Q: What does r2SCAN+rVV10 give for the reaction MoCp2H2 → C10H11Mo* + H* (by C-H scission, with the H going to the surface's N; MoCp2H2 = bis(cyclopentadienyl)dihydridomolybdenum) on clean (100) surface of TiN (1.16 nm² periodic slab model)?
A: The length of the new H-N bond in the product is 1.04 Å.

Task: estimate the r2SCAN+rVV10 result for the reaction HCOOH → O2CH* + H* (by O-H scission, opening one of the surface's Si-N bonds) on amorphous Si$_3$N$_4$ with surface densities of 4.3 NH$_2$ and 4.3 NH per nm² (1.16 nm² periodic slab model) (remark: its edge-sharing tetrahedra may be unusually reactive; one patch of a glass that a learned potential made; the slab has a lower form).
Answer: length of the new H-N bond in the product 1.02 Å and length of the new O-Si bond in the product 1.71 Å